Simulation summary

Ti2MnFe3 in No. 194 by r2SCAN -> total magnetic moment per atom 1.16 μB per atom